Simulation summary

F6 Fr2 Ni1 Rb1 [I4/mmm] / r²SCAN+U / N$_{V}$ (300 K) 5.1e+20 cm⁻³ / energy separation to the next valence band of the same spin 0.78 eV / separation of the valence-band edges of the two spin channels 0.72 eV
Rb4 Se4 V1 [P4$_{2}$/nmc] / r²SCAN+rVV10 / N$_{V}$ (300 K) 2.8e+20 cm⁻³ / energy separation to the next valence band of the same spin 0.00 eV / separation of the valence-band edges of the two spin channels 1.16 eV
Ho2 K2 Pa1 S6 [C2/m] / r²SCAN+rVV10 / N$_{V}$ (300 K) 9.1e+20 cm⁻³ / energy separation to the next valence band of the same spin 2.31 eV / separation of the valence-band edges of the two spin channels 2.30 eV
C16H12Br2CuN8 [P-1] / r²SCAN+rVV10 / N$_{V}$ (300 K) 4.9e+20 cm⁻³ / energy separation to the next valence band of the same spin 0.46 eV / separation of the valence-band edges of the two spin channels 0.48 eV
Ca2FeTa2O8 [C2/c] / r²SCAN+U / N$_{V}$ (300 K) 8.6e+20 cm⁻³ / energy separation to the next valence band of the same spin 0.00 eV / separation of the valence-band edges of the two spin channels 1.04 eV
Na3GdI3Br3 [R3] / r²SCAN+rVV10 / N$_{V}$ (300 K) 1.4e+20 cm⁻³ / energy separation to the next valence band of the same spin 0.00 eV / separation of the valence-band edges of the two spin channels 0.04 eV
La2 Mn3 O14 Sb3 [C2/m] / r²SCAN+U / N$_{V}$ (300 K) 6.1e+19 cm⁻³ / energy separation to the next valence band of the same spin 0.52 eV / separation of the valence-band edges of the two spin channels 0.51 eV
F6 Mg1 Mn4 O4 [P1] / r²SCAN+U / N$_{V}$ (300 K) 1.4e+21 cm⁻³ / energy separation to the next valence band of the same spin 0.04 eV / separation of the valence-band edges of the two spin channels 0.02 eV
UAmO4 [R-3m] / r²SCAN+U / N$_{V}$ (300 K) 1.6e+20 cm⁻³ / energy separation to the next valence band of the same spin 0.00 eV / separation of the valence-band edges of the two spin channels 2.47 eV
C7H7Cl2CuN7 [P-1] / r²SCAN+rVV10 / N$_{V}$ (300 K) 2.7e+20 cm⁻³ / energy separation to the next valence band of the same spin 0.03 eV / separation of the valence-band edges of the two spin channels 0.31 eV
Gd1 P2 S6 Tl1 [P2$_{1}$] / r²SCAN+rVV10 / N$_{V}$ (300 K) 5.2e+19 cm⁻³ / energy separation to the next valence band of the same spin 0.16 eV / separation of the valence-band edges of the two spin channels 0.02 eV
ThU4O10 [C2] / r²SCAN+U / N$_{V}$ (300 K) 2e+20 cm⁻³ / energy separation to the next valence band of the same spin 0.02 eV / separation of the valence-band edges of the two spin channels 2.60 eV